Computed values

Compound  Symmetry  Case  Method  Remark  Result
TiAuTl  F-43m, No. 216  -  hybrid DFT (HSE06)  -  volume 21 Å3/atom
Pd2B  Pnnm  C substituting for B, 1 in 8  WC  -  density of electronic states g(E) within roughly 0.4 eV on either side of the Fermi level 0.271 states/eV per atom
AuPO4  I-4, No. 82  -  DFT (PBEsol)  -  elastic stiffness coefficient c44 30.37 GPa; ν_H 0.205; longitudinal wave velocity of the polycrystalline aggregate 4.316 km s⁻¹; polycrystalline transverse sound velocity 2.630 km s⁻¹; elastic-constant Debye temperature T_D 372.3 K
Cu2InAlSe4  Fmm2, No. 42  -  PET-MAD-S 1.6 (machine-learned potential)  -  volume 23 Å3/atom
FeC6Sn2N6  P-3, No. 147  two-dimensional (2D) nanosheet, 2-layer slab  revTPSS  -  E_vac − E_CBM 1.6 eV
SrGe2As2  R-3m  sheet, 3 layers  hybrid DFT (HSE06)  -  IP 4.0 eV
AgNCO  P21/m  Ta substituting for Ag, 1 in 8  r2SCAN+D3(BJ)  -  M_tot per cell 2 Bohr magnetons
Au5Cu  P4/mmm, No. 123  (110) facet, t_film = 8.1 Å  DFT (PBEsol)  -  density of electronic states g(E) within roughly 0.2 eV on either side of the Fermi level 0.320 states/eV per atom
Ru3GeSi2  P4/mmm, No. 123  (110) facet, t_film = 8.3 Å  r2SCAN+rVV10  doubtful: it includes the strain energy of another functional's geometry  surface energy per unit area 1.9 J m-2
Sc5ZrRu6  Immm, No. 71  -  PET-OMAD-S (machine-learned potential)  -  heat of formation -0.6 eV/atom
RbAg2Cl3  Immm, No. 71  (100) facet, t_film = 8.5 Å  DFT (PBEsol)  -  E_vac − E_CBM 3.5 eV
V3Ru2  P4/mmm, No. 123  -  vdW-DF3-opt1  -  density of electronic states g(E) within roughly 0.2 eV on either side of the Fermi level 1.156 states/eV per atom
K5AuI4  I4/mmm, No. 139  neutral interstitial Li, 30 atoms/cell  DFT (r2SCAN)  -  max. displacement of host atoms 0.435 Å
V2TiO5  Cmcm, No. 63  (001) facet, t_film = 14.6 Å  hybrid DFT (HSE06)  -  theoretical E_g 1.9 eV
diamond cubic Si  Fd-3m, No. 227  substitutional Cd dopant, 1/54 substitution  DFT (PBEsol)  doubtful: the moment doesn't fit the electron count, so bands are partly filled on this k-mesh  M_tot per cell 0.750 Bohr magnetons; max. atomic spin moment m_s 0.050 Bohr magnetons
Ag4Sn  I4/m, No. 87  (110) facet, t_film = 4.6 Å  MS-PBEl  doubtful: it includes the strain energy of another functional's geometry  surface energy per unit area 0.9 J m-2
Zr6Ru5Pd  Immm  -  PET-MAD-S 1.6 (machine-learned potential)  -  volume 18 Å3/atom
LaSc2In3  P4/mmm, No. 123  (110) facet, t_film = 10.2 Å  v2-sregTM  -  density of electronic states g(E) within roughly 0.2 eV on either side of the Fermi level 0.799 states/eV per atom
Ga4BAs4Sb  R3m  (11-20) surface, 7.9 Å film  DFT (r2SCAN)  -  IP 5.1 eV
Mg4La5Ag  P4/mmm, No. 123  Li substituting for Ag, 1/4 substitution  hybrid DFT (HSE06)  -  density of electronic states g(E) within roughly 0.4 eV on either side of the Fermi level 0.857 states/eV per atom
NbRuRhAl  P4mm  (110) surface, 4.2 Å film  vdW-DF3-opt2  -  density of electronic states g(E) within roughly 0.2 eV on either side of the Fermi level 0.708 states/eV per atom
Cr3Rh4  C2/m  -  GAM  doubtful: it includes the strain energy of another functional's geometry  heat of formation 0.1 eV/atom
Hf5AlPb2  -  (101) film, about 7 Å thick, with Ge for the outermost Pb  hybrid DFT (HSE06)  -  theoretical E_g 0.0 eV
CaNiPd3Ga6  P-6m2, No. 187  -  hybrid DFT (HSE06)  -  theoretical E_g 0.0 eV